DFT results

formula & symmetry & case & functional & remark & result \\
\hline
monoclinic ZrO$_{2}$ & P2$_{1}$/c, #14 & complex of a substitutional niobium impurity at the zirconium site and a substitutional lanthanum impurity at the zirconium site, charge 0, atom: O with 1 Nb at 1.88 Å, 1 Zr at 2.20 Å and 1 La at 2.32 Å, 1.9 Å from the defect & r2SCAN ΔSCF & such values missed their lab check & core-level O 1s binding-energy shift (relative to the same site in the perfect crystal) 0.16 eV; core-level O 1s binding-energy shift (relative to the mean over O's sites in the perfect crystal) -0.06 eV; initial-state part of the O 1s shift (relative to the same site in the perfect crystal) 0.32 eV; final-state (screening) part of the O 1s shift (relative to the same site in the perfect crystal) -0.16 eV \\
a-HfO$_{2}$/a-InGa$_{3}$Zn$_{2}$O$_{8}$ stack & - & O atom (bonded to 1 H at 0.97 Å and 2 Hf at 2.15 to 2.18 Å; bonded to the added H; 0.1 Å into the amorphous InGa3Zn2O8 from the interface) at an O vacancy with added 2 H (charge +4; 1.0 Å into the amorphous HfO2 from the interface) in a stack & HSE06 ΔSCF & atoms' shifts narrowly missed their lab check; one small model of the interface; includes a wider rearrangement of the stack; the passivant doesn't stay bonded at the defect & core-level O 1s binding-energy shift (relative to the mean line inside the amorphous InGa3Zn2O8 without the defect) 1.64 eV \\